Compound  Space group  System  Functional  Remark  Result  observed
NbTi₂O₂N₃  #36  -  r²SCAN  -  formation energy from the elements -2.10 eV/atom  -
LaCl  #194  -  GGA-PBEsol  -  minimum eigenvalue of the electron-phonon resistivity tensor ρ_e-ph at 300 K 11.69 μΩ-cm; ratio of the largest to the smallest principal resistivity 18.87; square-wire resistivity ρ (w = 8 nm, T = 300 K) 20.2 μΩ-cm  -
Al4CO4  I-4  -  r²SCAN  -  net spin moment 0.00 μB/atom  -
PtHf2N2Br4  C2/m  -  r2SCAN+D4  -  static dielectric constant κ 10.6  -
YSbTe₂  #123  -  r2SCAN+D4  -  net spin moment 0.00 μB/atom  -
BaK₄Si₃O₉  #40  -  G0W0 with spin-orbit coupling  -  computed VBM–CBM gap 7.46 eV  -
tetragonal scheelite VBiO₄  -  -  HSE  -  computed E_g (direct) 3.37 eV  -
beta-SnSe  -  -  optB86b-vdW  -  theoretical density 6.18 g/cc; energy above the lowest-energy combination of other phases 8 meV atom⁻¹  SnSe (Pnma): density = 6.18 g/cm³ (theoretical (fully dense) density)
Pt₂MgCa₃  #11  -  r2SCAN+rVV10  -  flat-surface solar absorptance 40 %; mean absorption cross section per unit volume of a small sphere in water at wavelengths from 400 to 700 nm 30.0 μm² per μm³  -
Lu₂H₅  #166  -  r2SCAN+rVV10, for the best-conducting or the mean polarisation  -  threshold energy for interband transitions to give ε″ = 1 (most conductive or averaged polarisation) 1.23 eV; lowest plasmon energy for the most conductive or the average polarisation 1.13 eV  -
In₃SbTe₂  #71  -  r2SCAN+rVV10  -  theoretical density 6.92 g/cc; energy above the lowest-energy combination of other phases 43 meV atom⁻¹; atomisation energy per atom 2.94 eV/atom; Fermi-level density of states 0.27 per eV per atom  -
LaPt6B2  P6/mmm  -  r²SCAN  -  formation energy from the elements -0.76 eV/atom  -
Ni₄Si₃P₉  #146  -  r²SCAN  -  spin polarization P of the electric current (P < 0 for minority spin) 0.0 %; smallest principal plasma frequency 2.06 eV; maximum directional plasma frequency ω_p,max 2.44 eV; ρ_0λ 30.2 10⁻¹⁶ Ω m²; ρλ figure of merit along the optimum axis 24.2 10⁻¹⁶ Ω m²; resistivity–mean free path product along the least favorable axis 34.5 10⁻¹⁶ Ω m²  -
KI₂O₅F  #7  -  r2SCAN+rVV10  -  static dielectric constant κ 10.5  -
NiSiSe  #29  -  HSE  -  computed VBM–CBM gap 0.36 eV  -
α-SnCsBr₃  -  -  HSE  -  computed VBM–CBM gap 0.68 eV  -
FeMoV  #107  -  r²SCAN  -  spin polarisation P of the electric current 0.0 %; smallest principal plasma frequency 3.06 eV; maximum directional plasma frequency ω_p,max 3.48 eV; ρ_0λ 16.9 10⁻¹⁶ Ω m²; ρλ figure of merit along the optimum axis 16.3 10⁻¹⁶ Ω m²; resistivity–mean free path product along the least favorable axis 17.2 10⁻¹⁶ Ω m²  -
SrInGaTe4  I-4  element: Sr  PET-MAD, harmonic (on a structure that the potential relaxed and DFT didn't)  -  lowest zone-center optical phonon frequency (MLIP, imaginary shown as negative) 53 1/cm; highest Γ-point phonon frequency without LO-TO splitting (machine-learning potential) 206 1/cm; lowest vibrational wavenumber among modes that double the unit cell (machine-learned force field, negative when imaginary) 30 1/cm; frequency of the most unstable phonon mode with a machine-learned interatomic potential (negative, or 0 if all modes are stable) 0 1/cm; upper limit of the phonon spectrum predicted by an ML potential 217 1/cm; average phonon frequency from a machine-learning interatomic potential 105 1/cm  -
kesterite-type ZnCu₂SiSe₄  -  -  HSE  -  net spin moment 0.00 μB/atom  -
RbGeI3  Cc  -  r2SCAN+rVV10, for one domain at 0 K  -  magnitude of the longitudinal piezoelectric coefficient d_33 along c 28.7 pC/N  -
Ga₃Pt₂Dy  #191  -  r²SCAN  4f moments left out  net spin moment 0.00 μB/atom  -
InO₂H  #36  -  HSE  -  computed VBM–CBM gap 3.49 eV  InO2H (phase not stated): band gap = 3.7 eV
Ir₆GeP₂  #139  -  r²SCAN  -  net spin moment 0.00 μB/atom  -
cyanospinel K₂ZnC₄N₄  -  -  r²SCAN  -  net spin moment 0.00 μB/atom  -